m-HfO$_2$, selenium at the oxygen position ($\mathrm{Se_{O}}$), charge +1, spin 1/2, on the O site with 3 Hf at a mean 2.08 Å, about C1 symmetry, nucleus: O with 3 Hf at 2.08 to 2.16 Å, 3.02 Å from the atom with the most spin by r2SCAN on HSE06 geometries (remark: this charge is never the stable one) → ¹⁷O nuclear quadrupole coupling e²Qq/h 1.64 MHz, atomic spin population (Voronoi partitioning) 0.028 electrons
α-cristobalite SiO$_2$(101) slab bearing 4.9 chlorine atoms per square nanometer, one impact of a neutral 25 eV Ar atom, impinging along the normal, aimed 0.1 Å from the highest Si, with the line 0.79 Å from an Cl atom 1.9 Å over the top and 0.10 Å from an Si atom in the top level, surface at 0 K, depths below the host's highest atom (above it negative) by r2SCAN molecular dynamics (remark: one trajectory, not a mean) → PE gain (t = 1.2 fs) -0.01 eV, PE gain (t = 7.1 fs) 0.10 eV, PE gain (t = 13 fs) 1.10 eV, PE gain (t = 19 fs) 6.06 eV, PE gain (t = 24.3 fs) 10.70 eV, PE gain (t = 29 fs) 7.87 eV
uncovered (111) face of iridium, band of the antisymmetric C-H stretch of CH3 bonded to Al (2 modes per cell) at the reacting site before the step Cl* + AlMe2* → AlMe2Cl (earlier: AlMe2Cl monomer dissociates at its bond to Cl), computational cell 1.0 nm² in area by r2SCAN+rVV10 (remark: not checked against measurements) → IR intensity per cell from the dynamic dipole normal to the surface 0.3 km/mol
a-InGaZnO$_4$, reaction Zn-O + H2 → Zn-H + H-O of one molecule with one Zn-O bond, at one 1.99 Å bond picked for a low product, with the attacked Zn bonded to 4 O, and the leaving O to 1 Ga, 1 Zn and 1 In at angles of 100° and 116° to the bond, with the molecule beside it, before it reacts by r2SCAN+rVV10 (remark: a learned potential made the glass; other bonds change too) → net Bader charge of the zinc atom under attack 1.33 e, AIM charge on the departing oxygen atom -1.28 e, Bader charge of the molecule's attacking hydrogen -0.15 e, atoms-in-molecules (AIM) net charge of the transferred hydrogen 0.13 e